{"compound": "AgNa₂O₄P", "space_group": "#31", "method": "HSE", "computed band gap [eV]": 3.75}
{"compound": "Ag₃Mn", "space_group": "#74", "system": "(001) slab", "method": "r²SCAN", "E_surf [J/m²]": 1.04}
{"compound": "GaBCH₃F₃", "space_group": "#164", "system": "(0001) slab", "method": "r2SCAN+D4", "E_surf [J/m²]": 0.03}
{"compound": "Ga2SnS3", "space_group": "P3m1", "method": "r2SCAN+rVV10", "total magnetic moment per atom [μB/atom]": 0.00}